tetragonal Rh₂Mg₂Sr (P4/mbm, #127) / SOGGA / D(E) averaged from about 0.4 eV below to about 0.4 eV above EF 0.545 states/eV per atom
tetragonal WNb₄Si₃ (I4/mcm, #140), (100) surface plane, 9.9 Å slab / DFT-HSE06 / E_vac − EF 4.27 eV
tetragonal Sn₄Au₃CaBa₂ (P4̄m2, #115) / DFT-r2SCAN / D(E) averaged from about 0.4 eV below to about 0.4 eV above EF 0.473 states/eV per atom
triclinic AuSb₂F₁₂ (P1̄, #2), neutral Hᵢ, 30-atom host supercell, chemical potentials taken from the elemental phases / SevenNet-0 (machine-learned potential) (remark: doubtful: it includes the strain energy of another functional's geometry) / E_f -1.45 eV
monoclinic HgAgRbTe₂ (C2/m, #12), (100) surface plane, 20.6 Å slab / DFT-PBEsol / surface energy γ 0.18 J/m²
monoclinic NbMg₂N₃ (C2/c, #15) / DFT-PBEsol / bulk modulus B0 153 GPa
monoclinic GaNi₂P (P2₁/c, #14), (010) surface plane, 8.4 Å slab / DFT-PBEsol / D(E) averaged from about 0.2 eV below to about 0.2 eV above EF 0.564 states/eV per atom
monoclinic NpSeO₅ (P2₁/m, #11), two-dimensional structure, 1-layer-thick film / rVV10 (remark: doubtful: the cells may be in different spin or electronic states, so their differences needn't come from the stated change) / ⟨dNN⟩ 1.752 Å / thickness d from the bottommost to the topmost atom 3.304 Å / lattice constant a 4.309 Å / unit-cell parameter b 9.592 Å
rhombohedral Bi₂AgRuO₆ (R3, #146), neutral Hᵢ, 30-atom host supercell, chemical potentials taken from the elemental phases / DFT-r2SCAN / E_f -0.49 eV
monoclinic GaIn₇Se₅S₃ (Pm, #6), two-dimensional structure, layer count 2 / HSE06+D3(BJ) / computed Eg^dir 2.001 eV / direction-averaged hole mass mh (harmonic mean) 3.644 mₑ
Ca4AlGa3O10 (C2) / DFT-PBEsol / ΔHf -2.66 eV atom⁻¹
Mo₃TaTi₂, (110) thin film, t ≈ 9 Å, outermost Ti atoms replaced with W / vdW-DF2 / D(E) averaged from about 0.2 eV below to about 0.2 eV above EF 0.882 states/eV per atom
rock-salt HfN (Fm-3m), Re substituting for Hf, 1 in 16 / MS-PBEl (remark: doubtful: it includes the strain energy of another functional's geometry) / substitution energy E_sub 5.14 eV
Mg2RuGa (P63/mmc), (10-10) surface, 11.2 Å film / DFT-HSE06 / E_vac − EF 3.62 eV
cubic Cu₃AsS₄ (P4̄3m, #215) / vdW-DF-cx / D(E) averaged from about 0.4 eV below to about 0.4 eV above EF 0.366 states/eV per atom
MgAu6Ag (P-6m2), neutral H interstitial, 24-atom cell / DFT-r2SCAN / max. displacement of host atoms 0.147 Å
Lu2MoO6 (I-42m) / DFT-HSE06 / computed Eg^dir 5.275 eV
MnFePt2Ni2 (P1), Co substituting for Ni, 1 in 8 / DFT-PBEsol / D(E) averaged from about 0.4 eV below to about 0.4 eV above EF 1.324 states/eV per atom / spin polarization ratio near the Fermi energy -4.33 % / total spin moment ms of the cell 2.447 μ_B / largest local spin magnetic moment μ_spin 2.908 μ_B
cubic SnZnRhRu (F4̄3m, #216), (110) surface plane, 4.4 Å slab / r2SCAN+rVV10 / D(E) averaged from about 0.2 eV below to about 0.2 eV above EF 1.234 states/eV per atom
tetragonal NiCaPN (P4/nmm, #129) / PET-OMat-S (machine-learned potential) / bulk modulus B0 123 GPa
rhombohedral Ga₄Mn (R3̄m, #166), Ru_Ga, substituted fraction x = 1/24 / HISS / D(E) averaged from about 0.4 eV below to about 0.4 eV above EF 0.244 states/eV per atom / spin polarization ratio near the Fermi energy 4.29 % / total spin moment ms of the cell 0.742 μ_B / largest local spin magnetic moment μ_spin 3.028 μ_B
cubic HgMg₃Se₄ (P4̄3m, #215), Tl_Hg, substituted fraction x = 1/4 / DFT (LDA) (remark: doubtful: it includes the strain energy of another functional's geometry) / substitution energy E_sub 0.60 eV
monoclinic AgSeO₃ (P2₁/m, #11), two-dimensional structure, layer count 2 / rVV10 / E_vac − EF 6.12 eV
monoclinic Hf₄Se₅Te₃ (Pm, #6), two-dimensional structure, 1-layer-thick film / N12-SX (remark: doubtful: this k-mesh is coarse for a metal) / conduction band minimum below the vacuum level 4.64 eV
MgAl10O16 (R3m) / DFT-HSE06 / computed widest DOS gap near the Fermi level EF 6.585 eV / computed HOMO-LUMO energy gap ΔEHL 6.585 eV
orthorhombic Al₇As₄Sb₃ (Imm2, #44), neutral Sb_As (site 1 of 2), cell size N_atoms = 70 / DFT-PBEsol / mean outward relaxation of the nearest neighbours around the defect 0.151 Å / max. displacement of host atoms 0.168 Å
hexagonal Rh₃HfGe₂ (P6₃/mmc, #194), (101̄0) surface plane, 11.0 Å slab / DFT-HSE06 / D(E) averaged from about 0.2 eV below to about 0.2 eV above EF 0.273 states/eV per atom
orthorhombic Al₂Ga₃InN₆ (Pmm2, #25), O_N (site 2 of 4), substituted fraction x = 1/12 / DFT-PBEsol / substitution energy E_sub -1.37 eV
stannite Cu2ZnGeS4 (I-42m), Cr substituting for Cu, 1 in 10 / DFT-HSE06 (remark: doubtful: it includes the strain energy of another functional's geometry) / substitution energy E_sub 0.21 eV
Co2Rh3NiAl6 (Immm) / PET-OMat-S (machine-learned potential) / polycrystalline transverse sound velocity 2.819 km s⁻¹ / Debye temperature (elastic) 404.5 K
Tl2LiMnH6 (P-3m1) / rSCAN (remark: doubtful: it includes the strain energy of another functional's geometry) / ΔHf 0.04 eV atom⁻¹
tetragonal CoRh₈ (I4/mmm, #139), (100) surface plane, 8.0 Å slab / DFT-HSE06 (remark: not the ground state; doubtful: the run may have ended in a false, metastable or unconverged electronic or spin state) / E_vac − EF 4.47 eV